At the HSE06 hybrid DFT level, Pt at an interstitial site in beta-Si3N4 (charge +1, spin 1/2, about Ci symmetry, nucleus: Pt with 6 N at 2.40 to 2.67 Å, part of the defect and with the most spin) (remark: transition-metal guests' couplings missed their lab check; much of the isotropic part may be the PAW potential's error; the orbital term is left out, and may be large) shows a ¹⁹⁵Pt hyperfine A-tensor eigenvalue closest to zero of -2095 MHz, a middle-magnitude principal ¹⁹⁵Pt HFCC of -2120 MHz, a ¹⁹⁵Pt principal hyperfine coupling constant (largest in magnitude) of -2931 MHz and a core-polarization part of the isotropic ¹⁹⁵Pt hyperfine coupling of -1440 MHz.